CaLaFeTaO6 (space group Pc, no. 7)
functional: DFT (r2SCAN)
compression modulus: 157 GPa

Y3ScO6 (space group Ia-3, no. 206)
functional: DFT (r2SCAN)
compression modulus: 153 GPa

HfSiS (space group P4/nmm, no. 129)
functional: DFT (r2SCAN)
compression modulus: 141 GPa

MgHgTe2 (space group P-4m2, no. 115)
functional: r2SCAN+rVV10
compression modulus: 41 GPa

ZrNb3Al2C2 (space group P3m1, no. 156)
functional: DFT (r2SCAN)
compression modulus: 171 GPa

Y5Ir4Ge10 (space group P4/mbm, no. 127)
functional: DFT (r2SCAN)
compression modulus: 126 GPa

PbCrO(BO3) (space group Pnma, no. 62)
functional: r2SCAN+U
compression modulus: 87 GPa

Mn3FeAl4 (space group P4/mmm, no. 123)
functional: DFT (r2SCAN)
compression modulus: 105 GPa